gas-phase reaction CoCp(CO) + SiF(OH)(OSiH3)2 → CoH(OSiF(OSiH3)2)Cp(CO), second reactant: a molecular model of a silanol beside a fluoride; surface modeled: silica
functional: transition-state theory with Eckart tunneling on PW6B95-D3(BJ)//ωB97X-D3(BJ)
remark: not checked against measurements; needs a change of spin, so may be far slower
log10 of the high-pressure-limit rate constant (cm³ molecule⁻¹ s⁻¹) for the singlet pathway at 100 °C: -30.1
log10 of the high-pressure-limit rate constant (cm³ molecule⁻¹ s⁻¹) for the singlet pathway at 200 °C: -27.6
log10 of the high-pressure-limit rate constant (cm³ molecule⁻¹ s⁻¹) for the singlet pathway at 300 °C: -25.9
log10 of the high-pressure-limit rate constant (cm³ molecule⁻¹ s⁻¹) for the singlet pathway at 400 °C: -24.7

aqueous conversion of [RuO2(OH)(H2O)2]⁺ (trigonal bipyramidal, singlet) to [RuO2(OH)(H2O)2]⁺ (trigonal bipyramidal, triplet)
functional: ωB97M-V/SMD//B3LYP-D4 with 12 explicit outer waters and a learned potential's vibrations
remark: not checked against measurements; unsure by about 10 kJ/mol; a closed shell was kept, though an open one is lower
ΔG° at 25 °C: 1.0 kJ/mol